Computed values

1L-BiOCl/1L-ZnPS3 by HSE06 with r²SCAN's spin-orbit shift => calculated energy gap of the bottom layer 3.43 eV, calculated energy gap of the top layer 3.51 eV
1L-Mo0.5W0.5S2/1L-PtS2 by HSE06 with r²SCAN's spin-orbit shift => calculated energy gap of the bottom layer 2.62 eV, calculated energy gap of the top layer 2.05 eV